Calculated properties

compound & space group & system & functional & remark & result \\
\hline
alpha-quartz SiO2 & P3221 & C on Si's site next to N on O's site, charge -1 & r²SCAN & such values missed their lab check & defect-induced change in the 1s binding energy of one oxygen atom 3.4 Å from the center of the defect (initial-state model, relative to the perfect crystal) -1.15 eV; defect-induced change in the 1s binding energy of one oxygen atom 3.5 Å from the center of the defect (initial-state model, relative to the perfect crystal) -0.87 eV; defect-induced change in the 1s binding energy of one oxygen atom 3.6 Å from the center of the defect (initial-state model, relative to the perfect crystal) -0.76 eV; defect-induced change in the 1s binding energy of one oxygen atom 3.8 Å from the center of the defect (initial-state model, relative to the perfect crystal) -0.75 eV \\
monoclinic HfO$_{2}$ & - & Bi$_{Hf}$ defect, charge state -1 & r²SCAN & such values missed their lab check & initial-state O 1s core-level binding-energy shift relative to the perfect crystal (single atom 2.2 Å from the defect center, lower value of the 2 inequivalent sites at that distance) -0.33 eV; initial-state O 1s core-level binding energy shift relative to the pristine crystal for an atom 2.2 Å from the defect center (higher value of 2 inequivalent site types at that distance) -0.17 eV; defect-induced change in the 1s binding energy of one oxygen atom 2.3 Å from the center of the defect (initial-state model, relative to the perfect crystal) -0.22 eV; initial-state ΔE$_{B}$(O 1s) w.r.t. perfect crystal (avg. of 2 atoms at r = 2.4 Å from defect center, lower-valued of 2 site types at this r) -0.41 eV; initial-state O 1s core-level binding energy shift relative to the pristine crystal for an atom 2.4 Å from the defect center (higher value of 2 inequivalent site types at that distance) -0.28 eV; defect-induced change in the 1s binding energy of one oxygen atom 2.5 Å from the center of the defect (initial-state model, relative to the perfect crystal) -0.47 eV \\
ordered Hf$_{0.5}$Zr$_{0.5}$O$_{2}$ & #7 & V$_{O}$-Y$_{Zr}$ complex, ferroelectric orthorhombic phase with alternating (001) planes of Hf and Zr, q = +1, at the O site neighboring 2 Zr at 2.04–2.16 Å and 1 Hf at 2.13 Å & r²SCAN & such values missed their lab check & defect-induced change in the 1s binding energy of one oxygen atom 2.2 Å from the center of the defect (initial-state model, relative to the perfect crystal) 0.09 eV; defect-induced change in the 1s binding energy of one oxygen atom 2.4 Å from the center of the defect (initial-state model, relative to the perfect crystal) 0.00 eV; initial-state O 1s core-level binding-energy shift relative to the perfect crystal (single atom 2.5 Å from the defect center, lower value of the 2 inequivalent sites at that distance) -0.13 eV; initial-state O 1s core-level binding energy shift relative to the pristine crystal for an atom 2.5 Å from the defect center (higher value of 2 inequivalent site types at that distance) 0.53 eV; defect-induced change in the 1s binding energy of one oxygen atom 2.8 Å from the center of the defect (initial-state model, relative to the perfect crystal) -0.11 eV; defect-induced change in the 1s binding energy of one oxygen atom 2.9 Å from the center of the defect (initial-state model, relative to the perfect crystal) -0.18 eV \\
α-Al$_{2}$O$_{3}$ & - & C$_{O}$-C$_{Al}$ complex, charge state +3 & r²SCAN & such values missed their lab check & initial-state O 1s core-level binding-energy shift relative to the perfect crystal (single atom 1.9 Å from the defect center, lower value of the 2 inequivalent sites at that distance) 2.77 eV; initial-state O 1s core-level binding energy shift relative to the pristine crystal for an atom 1.9 Å from the defect center (higher value of 2 inequivalent site types at that distance) 3.05 eV; initial-state chemical shift of the O 1s binding energy with respect to the defect-free host, averaged over 2 atoms located 2.0 Å from the center of the defect 2.77 eV; defect-induced change in the 1s binding energy of one oxygen atom 2.5 Å from the center of the defect (initial-state model, relative to the perfect crystal) 2.65 eV; defect-induced change in the 1s binding energy of one oxygen atom 2.8 Å from the center of the defect (initial-state model, relative to the perfect crystal) 1.42 eV; defect-induced change in the 1s binding energy of one oxygen atom 2.9 Å from the center of the defect (initial-state model, relative to the perfect crystal) 1.45 eV \\
baddeleyite (ZrO$_{2}$) & - & H$_{i}$-F$_{i}$ complex, charge state 0 & r²SCAN & such values missed their lab check & defect-induced change in the 1s binding energy of one oxygen atom 0.7 Å from the center of the defect (initial-state model, relative to the perfect crystal) 1.17 eV; defect-induced change in the 1s binding energy of one oxygen atom 2.3 Å from the center of the defect (initial-state model, relative to the perfect crystal) -0.09 eV; defect-induced change in the 1s binding energy of one oxygen atom 2.9 Å from the center of the defect (initial-state model, relative to the perfect crystal) -0.05 eV; defect-induced change in the 1s binding energy of one oxygen atom 3.0 Å from the center of the defect (initial-state model, relative to the perfect crystal) 0.00 eV; initial-state O 1s core-level binding-energy shift relative to the perfect crystal (single atom 3.1 Å from the defect center, lower value of the 2 inequivalent sites at that distance) -0.25 eV; initial-state O 1s core-level binding energy shift relative to the pristine crystal for an atom 3.1 Å from the defect center (higher value of 2 inequivalent site types at that distance) 0.02 eV \\
InGaZnO$_{4}$ & #10 & V$_{Ga}$-Sn$_{In}$ complex, row-type Ga/Zn order, net charge -2, at the In position surrounded by 6 O between 2.17 and 2.23 Å away & r²SCAN & such values missed their lab check & defect-induced change in the 1s binding energy of one oxygen atom 1.0 Å from the center of the defect (initial-state model, relative to the perfect crystal) -1.06 eV; defect-induced change in the 1s binding energy of one oxygen atom 2.3 Å from the center of the defect (initial-state model, relative to the perfect crystal) -1.83 eV; initial-state chemical shift of the O 1s binding energy with respect to the defect-free host, averaged over 2 atoms located 2.5 Å from the center of the defect -0.12 eV; initial-state chemical shift of the O 1s binding energy with respect to the defect-free host, averaged over 2 atoms located 3.0 Å from the center of the defect -0.25 eV; initial-state chemical shift of the O 1s binding energy with respect to the defect-free host, averaged over 2 atoms located 3.3 Å from the center of the defect -1.83 eV; defect-induced change in the 1s binding energy of one oxygen atom 3.8 Å from the center of the defect (initial-state model, relative to the perfect crystal) -0.06 eV \\
bixbyite In2O3 & Ia-3 & Al on In's site next to interstitial H, charge +1, on the In site with 6 O at 2.18 Å & r²SCAN & such values missed their lab check & defect-induced change in the 1s binding energy of one oxygen atom 3.0 Å from the center of the defect (initial-state model, relative to the perfect crystal) 0.13 eV; defect-induced change in the 1s binding energy of one oxygen atom 3.3 Å from the center of the defect (initial-state model, relative to the perfect crystal) 0.46 eV; defect-induced change in the 1s binding energy of one oxygen atom 3.7 Å from the center of the defect (initial-state model, relative to the perfect crystal) 0.33 eV; defect-induced change in the 1s binding energy of one oxygen atom 3.8 Å from the center of the defect (initial-state model, relative to the perfect crystal) 0.62 eV; defect-induced change in the 1s binding energy of one oxygen atom 3.9 Å from the center of the defect (initial-state model, relative to the perfect crystal) 0.61 eV; defect-induced change in the 1s binding energy of one oxygen atom 4.3 Å from the center of the defect (initial-state model, relative to the perfect crystal) 0.46 eV \\
anatase TiO$_{2}$ & - & N$_{O}$-F$_{O}$ complex, charge state 0 & r²SCAN & such values missed their lab check & initial-state chemical shift of the O 1s binding energy with respect to the defect-free host, averaged over 2 atoms located 3.7 Å from the center of the defect 0.01 eV; initial-state chemical shift of the O 1s binding energy with respect to the defect-free host, averaged over 2 atoms located 3.9 Å from the center of the defect -0.02 eV; defect-induced change in the 1s binding energy of one oxygen atom 4.8 Å from the center of the defect (initial-state model, relative to the perfect crystal) 0.24 eV; defect-induced change in the 1s binding energy of one oxygen atom 4.9 Å from the center of the defect (initial-state model, relative to the perfect crystal) -0.11 eV \\